Within HSE06 on r2SCAN geometries, an H atom (of a hydroxyl; nearest O at 0.971 and 2.39 Å; its O has Zn at 2.05 Å (which has 4 O), Zn at 2.09 Å (5 O), In at 2.28 Å (6 O)) at interstitial H (charge +1; as a hydroxyl; nearest metals Zn at 2.3 Å, Zn at 2.3 Å, Zn at 2.5 Å, In at 2.6 Å and Ga at 2.9 Å) in InGaZnO₄ in the amorphous phase (remark: such values missed their lab check, which had only other elements; a learned potential made the glass) is found to have a ²H quadrupolar coupling constant (C_Q) of 0.289 MHz and an EFG asymmetry parameter η of 0.02.